SrAlSiH (#156) by LDA => volume per atom 17.9 A^3/atom
NiCuAl2 (P4/mmm) by PBEsol => K_0 154 GPa